Simulation summary

[DFT-PBEsol] In3Ga2P2Bi3 (R3m): average volume per atom = 30.2 Å³ per atom
[PET-OMat-S (machine-learned potential)] MgZn3STe3 (Amm2), -1% uniaxial strain along [100]: average volume per atom = 28.2 Å³ per atom